1. YGe (space group C2/c): r²SCAN+SOC density of states within about 0.4 eV of the Fermi level 0.566 states/eV per atom
2. barium molybdenum telluride (BaMo₆Te₈) (space group No. 148), neutral Teᵢ, 30-atom cell: HSE06 (remark: doubtful: the average over energy may be far from the value at the Fermi level itself, and can even change the other way) density of states within about 0.4 eV of the Fermi level 0.229 states/eV per atom
3. Ti-V compound TiV₅ (space group No. 12): optB88-vdW density of states within about 0.4 eV of the Fermi level 1.680 states/eV per atom
4. Sn4S5Te3 (space group P3m1), Sb substituting for S (site 4 of 5), 1 in 15: LDA density of states within about 0.4 eV of the Fermi level 0.384 states/eV per atom
5. Nb₅AsTe₂ (space group No. 1), middle pair: PBEsol density of states within about 0.4 eV of the Fermi level 0.634 states/eV per atom, interaction energy of the pair (negative for attraction) -0.518 eV
6. In₆GaTe₆Se (space group No. 8): LDA density of states within about 0.4 eV of the Fermi level 0.431 states/eV per atom
7. güggenite (MgCu₂O₃), F_O (4-fold site), 1 in 24: r²SCAN-L density of states within about 0.4 eV of the Fermi level 0.385 states/eV per atom
8. Ga3AlN2As2 (space group Pm), neutral Al-on-As antisite (next to 1 Al and 3 Ga), 32-atom cell: HSE06 density of states within about 0.4 eV of the Fermi level 0.098 states/eV per atom
9. Ta-W compound Ta₅W₃ (space group No. 123): HSE06 density of states within about 0.4 eV of the Fermi level 0.762 states/eV per atom
10. lithium tungsten fluoride (LiWF₆) (space group No. 225), Br_F, 1 in 24: PBEsol density of states within about 0.4 eV of the Fermi level 0.976 states/eV per atom
11. Mg-In-Ga compound Mg₅In₂Ga (space group No. 12), neutral Va_Mg (next to 4 Ga and 8 Mg), 32-atom cell: r2SCAN density of states within about 0.4 eV of the Fermi level 0.353 states/eV per atom
12. SrRh₆Sb₃As (space group No. 187), Ru_Rh (11-fold site), 1 in 18: r²SCAN+rVV10 density of states within about 0.4 eV of the Fermi level 0.446 states/eV per atom
13. barium hafnium zirconium phosphide (Ba₃HfZr₂P₆) (space group No. 12): vdW-DF3-opt1 density of states within about 0.4 eV of the Fermi level 0.227 states/eV per atom, energy of mixing from BaZrP2 and BaHfP2 in the R-3m structure 0.436 meV/atom
14. La2HfZrPt2 (space group C2/c), neutral Pt-on-Hf antisite, 24-atom cell: r2SCAN density of states within about 0.4 eV of the Fermi level 0.905 states/eV per atom
15. zirconium sulfide (ZrS) (space group No. 129), Mg_Zr, 1 in 16: vdW-DF3-opt2 density of states within about 0.4 eV of the Fermi level 0.564 states/eV per atom
16. Ca-Ni-In compound CaNi₅In (space group No. 12), Au_Ni (6-fold site), 1 in 30: HSE06 density of states within about 0.4 eV of the Fermi level 0.329 states/eV per atom, spin polarisation near the Fermi level -1.50 %, net spin moment of the cell 13.47 μB, largest spin moment on one atom 0.976 μB